r2SCANh predicts that ordered BaCd0.125Zn1.875O3 in Fmm2 has a formation energy of -2.0 eV/atom. r2SCAN gives PbCu2HgSeS3 in Cm a formation energy of -0.3 eV/atom. r2SCAN predicts that Ba3SnO5 in I4/mcm has a formation energy of -2.5 eV/atom. PBEsol predicts that Tl2PbBi in P4mm has a formation energy of 0.0 eV/atom. PBEsol gives L21 YbAu2In a formation energy of -0.6 eV/atom. r2SCAN+rVV10 gives LiCd2InS4 in Cm a formation energy of -0.9 eV/atom. r2SCAN+rVV10 predicts that Cu2HgSnTe2S2 in P1 has a formation energy of -0.3 eV/atom. r2SCAN gives BaSb2O(BO3)2 in P6_3/m a formation energy of -2.2 eV/atom. r2SCAN predicts that NiCu3Al6 in P3m1 has a formation energy of -0.3 eV/atom. r2SCAN gives SmGeO in R-3m a formation energy of -2.3 eV/atom. r2SCAN+rVV10 predicts that BiHgO2Cl in P21/m has a formation energy of -1.0 eV/atom. MS2 predicts that BaMg3Ga2 in C2/m has a formation energy of -0.3 eV/atom.